- BeH2 (C222): HSE06 energy of formation -0.03 eV/atom; vs lab value: BeH2 (phase not stated): formation enthalpy -19.3 kJ/mol
- ThIF3 (P-6m2): r2SCAN energy of formation -3.52 eV/atom
- K5Ag3F12 (P-1): r2SCAN energy of formation -2.18 eV/atom
- LiYb2AlSn2 (P-6m2): r2SCAN energy of formation -0.56 eV/atom
- Na3NbSe4 (Pmn2_1): PBE energy of formation -0.97 eV/atom
- Th4Ni3Pt (Pmc21): r2SCAN energy of formation -0.61 eV/atom
- NdCo2Ge2 (I4/mmm): r2SCAN energy of formation -0.55 eV/atom
- Li2Pt(OH)6 (P-3): r²SCAN+rVV10 energy of formation -1.27 eV/atom
- Rb2NaGaBi2 (Ibam): PBE energy of formation -0.36 eV/atom
- MgFe2TiO6 (R3): r²SCAN+U energy of formation -2.43 eV/atom
- ZnW2O4 (Fd-3m): r2SCAN energy of formation -1.38 eV/atom
- LaHfSbO6 (P312): r2SCAN energy of formation -2.95 eV/atom
- AgAl3Te5 (P1): HSE06 energy of formation -0.54 eV/atom
- matlockite-type BaClF (P4/nmm): HSE06 energy of formation -3.46 eV/atom
- RbNbF6 (R3m): PBE energy of formation -3.15 eV/atom
- BaRhSi (Pnma): optB86b-vdW energy of formation -0.60 eV/atom
- CuCdPS4 (Pna2_1): r2SCAN energy of formation -0.44 eV/atom
- FePtGe2 (C2/m): r2SCAN energy of formation -0.17 eV/atom
- SnReCl6 (R3): r2SCAN energy of formation -0.99 eV/atom
- Ta5MoAu2 (P-4m2): r²SCAN+rVV10 energy of formation -0.04 eV/atom
- CsLaBr4 (R-3m): HSEsol energy of formation -2.13 eV/atom
- AgAsTeO6 (Imma): r2SCAN energy of formation -0.92 eV/atom
- BaAg(CN)3 (P2_1/m): r2SCAN energy of formation -0.17 eV/atom
- BaSrTi2O6 (Fm-3m): r2SCAN energy of formation -3.42 eV/atom
- AgAuF6 (P42/mcm): r²SCAN+rVV10 energy of formation -1.21 eV/atom
- La4C2Cl5 (Immm): PBEsol energy of formation -1.75 eV/atom
- Cs2PdI5 (P4/mmm): r2SCAN energy of formation -1.02 eV/atom
- UTa4Si3 (I4/mcm): PBE energy of formation -0.20 eV/atom
- K4Cu4Fe3S8 (I222): r2SCAN energy of formation -0.87 eV/atom
- LiIrF4 (P21/c): r²SCAN+rVV10 energy of formation -2.09 eV/atom
- Na2Tl5In (I4/mmm): r2SCAN energy of formation -0.10 eV/atom
- Re3BC (P6_3mc): r2SCAN energy of formation -0.17 eV/atom